CuAgIrBr6 in R3, +1.2% biaxial strain in the (0001) plane / DFT (LDA) / calculated electronic band gap: 0.00 eV
monoclinic Ag2 Cl6 Pu1 in C2/m / DFT-HSE06 / calculated electronic band gap: 1.99 eV
orthorhombic Bi1 Ca2 Cd1 P1 in Cmc21, uniaxial strain ε = -1.5% along [100] / DFT-HSE06 / calculated electronic band gap: 0.72 eV
monoclinic Hf3 Se4 Te2 in C2/m, at 2 GPa / HSE06+D3(BJ) / calculated electronic band gap: 0.28 eV
Sc2LiAgS4 in Ima2, on the lattice of Sc2LiAgSe4 / DFT-HSE06 / calculated electronic band gap: 2.09 eV
tetragonal ordered SrS0.5Te0.5 in P4/nmm / DFT-HSE06 / calculated electronic band gap: 2.79 eV
tetragonal Ga1 Lu4 Zn3 in P4/mmm / DFT-PBEsol / calculated electronic band gap: 0.00 eV
triclinic S3 V1 in P-1 / HSE06+D3(BJ) (remark: doubtful) / calculated electronic band gap: 1.47 eV
rhombohedral Ba1 O8 P2 Pb2 in R3m / DFT-r2SCAN / calculated electronic band gap: 4.16 eV
rhombohedral Mg1 Sb2 Sn2 in R-3m, keeping the MgSn2As2 lattice / OFR2 / calculated electronic band gap: 0.00 eV
Mn4Co3Ni in I4/mmm / DFT-r2SCAN / calculated electronic band gap: 0.00 eV
triclinic Br4 C4 S3 in P-1, keeping the C4Cl4S3 lattice / DD-RSH-CAM / calculated electronic band gap: 2.43 eV
TiNiAl4 in F222 / HSEsol+SOC / calculated electronic band gap: 0.00 eV
Cs2Rb2Ag2PAs in Pm / DFT (LDA) / calculated electronic band gap: 0.96 eV
Cu6SnO8 in Fm-3m, at 6 GPa / r2SCAN+D3(BJ) / calculated electronic band gap: 0.00 eV
Ga2IBr in C2/m / HSE06+D3 / calculated electronic band gap: 1.26 eV